DFT results

Within r2SCAN, β-Cu₃Ti is found to have a signed spin polarisation of the current (majority +, minority −) of 0.00 %, a lowest Drude plasma frequency in any crystal direction of 3.13 eV, a largest principal value of the plasma frequency tensor of 4.57 eV, a resistivity × mean free path (ρλ) of 12.0 10⁻¹⁶ Ω m², a resistivity–mean free path product along the most favorable axis of 7.9 10⁻¹⁶ Ω m² and a resistivity–mean free path product along the least favorable axis of 17.3 10⁻¹⁶ Ω m².
Within r2SCAN, Ta₂Ba₃O₇ in No. 139 is found to have a signed spin polarisation of the current (majority +, minority −) of 0.00 %, a lowest Drude plasma frequency in any crystal direction of 1.30 eV, a largest principal value of the plasma frequency tensor of 4.05 eV, a resistivity × mean free path (ρλ) of 24.1 10⁻¹⁶ Ω m², a resistivity–mean free path product along the most favorable axis of 17.0 10⁻¹⁶ Ω m² and a resistivity–mean free path product along the least favorable axis of 145.1 10⁻¹⁶ Ω m².
Cs2HgSbCl6 in Fm-3m was studied in r2SCAN+rVV10, where its signed spin polarisation of the current (majority +, minority −) equals 0.00 %, its square root of the Fermi-surface average of v_F² equals 6.24 10⁵ m/s, its lowest Drude plasma frequency in any crystal direction equals 2.54 eV, its resistivity × mean free path (ρλ) equals 49.2 10⁻¹⁶ Ω m², its resistivity–mean free path product along the most favorable axis equals 49.2 10⁻¹⁶ Ω m² and its resistivity–mean free path product along the least favorable axis equals 49.2 10⁻¹⁶ Ω m².
Within r2SCAN+rVV10, Sn₂CuPt₂ in No. 164 is found to have a signed spin polarisation of the current (majority +, minority −) of 0.00 %, a square root of the Fermi-surface average of v_F² of 8.73 10⁵ m/s, a lowest Drude plasma frequency in any crystal direction of 4.29 eV, a resistivity × mean free path (ρλ) of 17.2 10⁻¹⁶ Ω m², a resistivity–mean free path product along the most favorable axis of 15.0 10⁻¹⁶ Ω m² and a resistivity–mean free path product along the least favorable axis of 24.3 10⁻¹⁶ Ω m².
tetragonal tin monophosphide was studied in r2SCAN, where its signed spin polarisation of the current (majority +, minority −) equals 0.00 %, its lowest Drude plasma frequency in any crystal direction equals 2.86 eV, its largest principal value of the plasma frequency tensor equals 8.84 eV, its resistivity × mean free path (ρλ) equals 12.7 10⁻¹⁶ Ω m², its resistivity–mean free path product along the most favorable axis equals 9.0 10⁻¹⁶ Ω m² and its resistivity–mean free path product along the least favorable axis equals 71.7 10⁻¹⁶ Ω m².
Within r2SCAN+rVV10, InAs2O6 in P-31m is found to have a signed spin polarisation of the current (majority +, minority −) of 0.00 %, a square root of the Fermi-surface average of v_F² of 4.21 10⁵ m/s, a lowest Drude plasma frequency in any crystal direction of 1.78 eV, a resistivity × mean free path (ρλ) of 29.9 10⁻¹⁶ Ω m², a resistivity–mean free path product along the most favorable axis of 24.5 10⁻¹⁶ Ω m² and a resistivity–mean free path product along the least favorable axis of 53.6 10⁻¹⁶ Ω m².
Au₄Pt in No. 139 was studied in r2SCAN, where its signed spin polarisation of the current (majority +, minority −) equals 0.00 %, its lowest Drude plasma frequency in any crystal direction equals 7.07 eV, its largest principal value of the plasma frequency tensor equals 7.40 eV, its resistivity × mean free path (ρλ) equals 9.8 10⁻¹⁶ Ω m², its resistivity–mean free path product along the most favorable axis equals 9.4 10⁻¹⁶ Ω m² and its resistivity–mean free path product along the least favorable axis equals 10.7 10⁻¹⁶ Ω m².
Bi₂SnIn₂ in No. 12 was studied in r2SCAN+rVV10, where its signed spin polarisation of the current (majority +, minority −) equals 0.00 %, its square root of the Fermi-surface average of v_F² equals 12.16 10⁵ m/s, its lowest Drude plasma frequency in any crystal direction equals 7.72 eV, its resistivity × mean free path (ρλ) equals 9.9 10⁻¹⁶ Ω m², its resistivity–mean free path product along the most favorable axis equals 9.6 10⁻¹⁶ Ω m² and its resistivity–mean free path product along the least favorable axis equals 10.4 10⁻¹⁶ Ω m².
Nb₈NiPTe₈ in No. 12 was studied in r2SCAN+rVV10, where its signed spin polarisation of the current (majority +, minority −) equals 1 %, its square root of the Fermi-surface average of v_F² equals 1.92 10⁵ m/s, its lowest Drude plasma frequency in any crystal direction equals 0.70 eV, its resistivity × mean free path (ρλ) equals 51.7 10⁻¹⁶ Ω m², its resistivity–mean free path product along the most favorable axis equals 35.6 10⁻¹⁶ Ω m² and its resistivity–mean free path product along the least favorable axis equals 154.7 10⁻¹⁶ Ω m².
antimony phosphide (SbP) in No. 225 was studied in r2SCAN, where its signed spin polarisation of the current (majority +, minority −) equals 0.00 %, its lowest Drude plasma frequency in any crystal direction equals 5.69 eV, its largest principal value of the plasma frequency tensor equals 5.69 eV, its resistivity × mean free path (ρλ) equals 15.2 10⁻¹⁶ Ω m², its resistivity–mean free path product along the most favorable axis equals 15.2 10⁻¹⁶ Ω m² and its resistivity–mean free path product along the least favorable axis equals 15.2 10⁻¹⁶ Ω m².
Within r2SCAN, V2CAs in P63/mmc is found to have a signed spin polarisation of the current (majority +, minority −) of 0.00 %, a lowest Drude plasma frequency in any crystal direction of 3.72 eV, a largest principal value of the plasma frequency tensor of 4.63 eV, a resistivity × mean free path (ρλ) of 11.6 10⁻¹⁶ Ω m², a resistivity–mean free path product along the most favorable axis of 9.2 10⁻¹⁶ Ω m² and a resistivity–mean free path product along the least favorable axis of 13.5 10⁻¹⁶ Ω m².
CdBiSr₂O₆ in No. 14 was studied in r2SCAN, where its signed spin polarisation of the current (majority +, minority −) equals -99 %, its lowest Drude plasma frequency in any crystal direction equals 1.25 eV, its largest principal value of the plasma frequency tensor equals 1.37 eV, its resistivity × mean free path (ρλ) equals 46.0 10⁻¹⁶ Ω m², its resistivity–mean free path product along the most favorable axis equals 42.3 10⁻¹⁶ Ω m² and its resistivity–mean free path product along the least favorable axis equals 49.6 10⁻¹⁶ Ω m².
Within r2SCAN, Nb2WRe in Fm-3m is found to have a signed spin polarisation of the current (majority +, minority −) of 0.00 %, a lowest Drude plasma frequency in any crystal direction of 7.22 eV, a largest principal value of the plasma frequency tensor of 7.22 eV, a resistivity × mean free path (ρλ) of 8.4 10⁻¹⁶ Ω m², a resistivity–mean free path product along the most favorable axis of 8.4 10⁻¹⁶ Ω m² and a resistivity–mean free path product along the least favorable axis of 8.4 10⁻¹⁶ Ω m².
Ta₃TiN₄ in No. 221 was studied in r2SCAN, where its signed spin polarisation of the current (majority +, minority −) equals 0.00 %, its lowest Drude plasma frequency in any crystal direction equals 10.41 eV, its largest principal value of the plasma frequency tensor equals 10.41 eV, its resistivity × mean free path (ρλ) equals 4.8 10⁻¹⁶ Ω m², its resistivity–mean free path product along the most favorable axis equals 4.8 10⁻¹⁶ Ω m² and its resistivity–mean free path product along the least favorable axis equals 4.8 10⁻¹⁶ Ω m².
Sn5Te4I in I4/m was studied in r2SCAN+rVV10, where its signed spin polarisation of the current (majority +, minority −) equals 0.00 %, its square root of the Fermi-surface average of v_F² equals 4.80 10⁵ m/s, its lowest Drude plasma frequency in any crystal direction equals 3.32 eV, its resistivity × mean free path (ρλ) equals 22.7 10⁻¹⁶ Ω m², its resistivity–mean free path product along the most favorable axis equals 22.6 10⁻¹⁶ Ω m² and its resistivity–mean free path product along the least favorable axis equals 22.8 10⁻¹⁶ Ω m².
Within r2SCAN, Sn₃In₃Li₂ in No. 166 is found to have a signed spin polarisation of the current (majority +, minority −) of 0.00 %, a lowest Drude plasma frequency in any crystal direction of 1.01 eV, a largest principal value of the plasma frequency tensor of 2.77 eV, a resistivity × mean free path (ρλ) of 53.9 10⁻¹⁶ Ω m², a resistivity–mean free path product along the most favorable axis of 38.7 10⁻¹⁶ Ω m² and a resistivity–mean free path product along the least favorable axis of 251.3 10⁻¹⁶ Ω m².
YTe3 in Cmcm was studied in r2SCAN+rVV10, where its signed spin polarisation of the current (majority +, minority −) equals 0.00 %, its square root of the Fermi-surface average of v_F² equals 14.85 10⁵ m/s, its lowest Drude plasma frequency in any crystal direction equals 0.57 eV, its resistivity × mean free path (ρλ) equals 20.6 10⁻¹⁶ Ω m², its resistivity–mean free path product along the most favorable axis equals 13.4 10⁻¹⁶ Ω m² and its ħω_p,a equals 7.23 eV.
Within r2SCAN+rVV10, Ag3CdIn4 in R-3m is found to have a signed spin polarisation of the current (majority +, minority −) of 0.00 %, a square root of the Fermi-surface average of v_F² of 13.45 10⁵ m/s, a lowest Drude plasma frequency in any crystal direction of 6.94 eV, a resistivity × mean free path (ρλ) of 9.4 10⁻¹⁶ Ω m², a resistivity–mean free path product along the most favorable axis of 8.2 10⁻¹⁶ Ω m² and a resistivity–mean free path product along the least favorable axis of 13.5 10⁻¹⁶ Ω m².
Within r2SCAN, Ni₄SrP₁₂ in No. 204 is found to have a signed spin polarisation of the current (majority +, minority −) of 0.00 %, a lowest Drude plasma frequency in any crystal direction of 2.38 eV, a largest principal value of the plasma frequency tensor of 2.38 eV, a resistivity × mean free path (ρλ) of 28.0 10⁻¹⁶ Ω m², a resistivity–mean free path product along the most favorable axis of 28.0 10⁻¹⁶ Ω m² and a resistivity–mean free path product along the least favorable axis of 28.0 10⁻¹⁶ Ω m².
Ba₃Cs in No. 225 was studied in r2SCAN+rVV10, where its signed spin polarisation of the current (majority +, minority −) equals 0.00 %, its square root of the Fermi-surface average of v_F² equals 2.90 10⁵ m/s, its lowest Drude plasma frequency in any crystal direction equals 1.71 eV, its resistivity × mean free path (ρλ) equals 51.7 10⁻¹⁶ Ω m², its resistivity–mean free path product along the most favorable axis equals 51.7 10⁻¹⁶ Ω m² and its resistivity–mean free path product along the least favorable axis equals 51.7 10⁻¹⁶ Ω m².
Within r2SCAN, NbCdBa₂O₆ in No. 225 is found to have a signed spin polarisation of the current (majority +, minority −) of -96 %, a lowest Drude plasma frequency in any crystal direction of 2.49 eV, a largest principal value of the plasma frequency tensor of 2.49 eV, a resistivity × mean free path (ρλ) of 31.3 10⁻¹⁶ Ω m², a resistivity–mean free path product along the most favorable axis of 31.3 10⁻¹⁶ Ω m² and a resistivity–mean free path product along the least favorable axis of 31.3 10⁻¹⁶ Ω m².
Po2Te3 in C2/m was studied in r2SCAN+rVV10, where its signed spin polarisation of the current (majority +, minority −) equals 0.00 %, its square root of the Fermi-surface average of v_F² equals 12.87 10⁵ m/s, its lowest Drude plasma frequency in any crystal direction equals 1.87 eV, its resistivity × mean free path (ρλ) equals 15.3 10⁻¹⁶ Ω m², its resistivity–mean free path product along the most favorable axis equals 9.9 10⁻¹⁶ Ω m² and its resistivity–mean free path product along the least favorable axis equals 143.2 10⁻¹⁶ Ω m².
Cu₃SiAsSe₃ in No. 31 was studied in r2SCAN, where its signed spin polarisation of the current (majority +, minority −) equals 0.00 %, its lowest Drude plasma frequency in any crystal direction equals 1.68 eV, its largest principal value of the plasma frequency tensor equals 3.10 eV, its resistivity × mean free path (ρλ) equals 25.0 10⁻¹⁶ Ω m², its resistivity–mean free path product along the most favorable axis equals 18.1 10⁻¹⁶ Ω m² and its resistivity–mean free path product along the least favorable axis equals 58.8 10⁻¹⁶ Ω m².
Within r2SCAN, Sn₃PdTc₂Pa₃ in No. 189 is found to have a signed spin polarisation of the current (majority +, minority −) of 0.00 %, a lowest Drude plasma frequency in any crystal direction of 1.92 eV, a largest principal value of the plasma frequency tensor of 2.11 eV, a resistivity × mean free path (ρλ) of 26.9 10⁻¹⁶ Ω m², a resistivity–mean free path product along the most favorable axis of 25.7 10⁻¹⁶ Ω m² and a resistivity–mean free path product along the least favorable axis of 29.7 10⁻¹⁶ Ω m².
AlCaSrGeO₆ in No. 216 was studied in r2SCAN+rVV10, where its signed spin polarisation of the current (majority +, minority −) equals 0.00 %, its square root of the Fermi-surface average of v_F² equals 2.45 10⁵ m/s, its lowest Drude plasma frequency in any crystal direction equals 2.47 eV, its resistivity × mean free path (ρλ) equals 19.9 10⁻¹⁶ Ω m², its resistivity–mean free path product along the most favorable axis equals 19.9 10⁻¹⁶ Ω m² and its resistivity–mean free path product along the least favorable axis equals 19.9 10⁻¹⁶ Ω m².
Within r2SCAN, dimolybdenum phosphide (Mo₂P) in No. 11 is found to have a signed spin polarisation of the current (majority +, minority −) of 0.00 %, a lowest Drude plasma frequency in any crystal direction of 2.58 eV, a largest principal value of the plasma frequency tensor of 4.86 eV, a resistivity × mean free path (ρλ) of 14.7 10⁻¹⁶ Ω m², a resistivity–mean free path product along the most favorable axis of 9.2 10⁻¹⁶ Ω m² and a resistivity–mean free path product along the least favorable axis of 30.5 10⁻¹⁶ Ω m².
Ni₆ThCs₂P₆ in No. 139 was studied in r2SCAN, where its signed spin polarisation of the current (majority +, minority −) equals 0.00 %, its lowest Drude plasma frequency in any crystal direction equals 0.37 eV, its largest principal value of the plasma frequency tensor equals 4.93 eV, its resistivity × mean free path (ρλ) equals 15.3 10⁻¹⁶ Ω m², its resistivity–mean free path product along the most favorable axis equals 10.3 10⁻¹⁶ Ω m² and its square root of the Fermi-surface average of v_F² equals 4.83 10⁵ m/s.
Within r2SCAN+D4, Bi₃Se₄ in No. 166 is found to have a signed spin polarisation of the current (majority +, minority −) of 0.00 %, a square root of the Fermi-surface average of v_F² of 5.23 10⁵ m/s, a ħω_p,a of 3.51 eV, a plasma frequency along the b axis of 3.51 eV, a plasma frequency along the c axis of 1.64 eV and a lowest Drude plasma frequency in any crystal direction of 1.64 eV.
Within r2SCAN+rVV10, PdTe₃ in No. 166 is found to have a signed spin polarisation of the current (majority +, minority −) of 0.00 %, a square root of the Fermi-surface average of v_F² of 10.13 10⁵ m/s, a lowest Drude plasma frequency in any crystal direction of 7.20 eV, a resistivity × mean free path (ρλ) of 9.1 10⁻¹⁶ Ω m², a resistivity–mean free path product along the most favorable axis of 7.7 10⁻¹⁶ Ω m² and a resistivity–mean free path product along the least favorable axis of 10.0 10⁻¹⁶ Ω m².
Within r2SCAN, Sc₃AsSe in No. 11 is found to have a signed spin polarisation of the current (majority +, minority −) of 0.00 %, a lowest Drude plasma frequency in any crystal direction of 1.80 eV, a largest principal value of the plasma frequency tensor of 2.45 eV, a resistivity × mean free path (ρλ) of 30.5 10⁻¹⁶ Ω m², a resistivity–mean free path product along the most favorable axis of 23.7 10⁻¹⁶ Ω m² and a resistivity–mean free path product along the least favorable axis of 42.8 10⁻¹⁶ Ω m².
Ta₂ScS₆ in No. 12 was studied in r2SCAN+rVV10, where its signed spin polarisation of the current (majority +, minority −) equals 0.00 %, its square root of the Fermi-surface average of v_F² equals 4.16 10⁵ m/s, its lowest Drude plasma frequency in any crystal direction equals 0.82 eV, its resistivity × mean free path (ρλ) equals 29.5 10⁻¹⁶ Ω m², its resistivity–mean free path product along the most favorable axis equals 13.4 10⁻¹⁶ Ω m² and its resistivity–mean free path product along the least favorable axis equals 270.2 10⁻¹⁶ Ω m².
Within r2SCAN, scandium trihydride (ScH₃) in No. 225 is found to have a signed spin polarisation of the current (majority +, minority −) of 0.00 %, a lowest Drude plasma frequency in any crystal direction of 2.65 eV, a largest principal value of the plasma frequency tensor of 2.65 eV, a resistivity × mean free path (ρλ) of 27.1 10⁻¹⁶ Ω m², a resistivity–mean free path product along the most favorable axis of 27.1 10⁻¹⁶ Ω m² and a resistivity–mean free path product along the least favorable axis of 27.1 10⁻¹⁶ Ω m².